Formula & Case & Functional & Remark & Result \\
\hline
unsupported (110) thin film of polar orthorhombic HfO$_2$ (space group Pmn21) with a thickness of 5 metal-atom layers & hkl for a 3.4 × 5.1 × 3.8 Å cell, ε$_{biax}$ = +1.5%, bare & r2SCAN+rVV10 & not checked against measurements & vertical distance from cation layer 1 to cation layer 2, counted from the surface and averaged over the upper and lower faces 2.769 Å; vertical distance from cation layer 2 to cation layer 3, counted from the surface and averaged over the upper and lower faces 2.795 Å \\
Cu atom added to borophosphosilicate glass (3 B : 2 P : 14 Si) & average of the lowest-energy sites of the cells & PBEsol on r2SCAN geometries & not checked against measurements; the glass is a bond-switching model; inside a band & E(2+/+) - E$_{VBM}$ -0.24 eV \\
conversion of adsorbed CH$_3$C(O)NCH and adsorbed oxygen into adsorbed CH$_3$C(O)NC and adsorbed OH on Cu(111) & - & harmonic transition-state theory on RPBE//rev-vdW-DF2 & - & base-10 logarithm of the per-site forward rate constant in s⁻¹ at 200 °C and unit coverages 10.2; base-10 logarithm of the per-site forward rate constant in s⁻¹ at 300 °C and unit coverages 10.9; base-10 logarithm of the per-site forward rate constant in s⁻¹ at 400 °C and unit coverages 11.4; log10 k$_b$ (s⁻¹ per site, unit coverages) at 300 °C 3.5 \\
gas-phase dissociative ionization e⁻ + SnMe → Sn + CH3⁺ + 2 e⁻ & - & ωB97M-V//ωB97X-D3(BJ) & not checked against measurements; an atom's spin-orbit lowering may be too small & thermochemical onset at 0 K 12.00 eV \\